Computed values

PBE+D3(BJ) gives orthorhombic Al₂SiO₅ (No. 63) (remark: doubtful: it includes the strain energy of another functional's geometry) a relative total energy (P1̄ phase taken as zero) of 90.92 meV atom⁻¹.

r²SCAN gives AlCu (Pm-3m) (remark: doubtful: it includes the strain energy of another functional's geometry) a relative total energy (P1̄ phase taken as zero) of 64.94 meV atom⁻¹.